CaNiAl4 (space group Pmma)
functional: r2SCAN meta-GGA
average partial charge on calcium by Bader partitioning: 1.29 e
average partial charge on nickel by Bader partitioning: -4.05 e
average partial charge on aluminum by Bader partitioning: 0.69 e